* Ca₂GeI₆ (space group P3̄1m): r2SCAN+rVV10 shifted to the HSE06 gap refractive index for 589 nm light polarised normal to the c axis 2.34, n (E ∥ c, λ = 589 nm) 2.29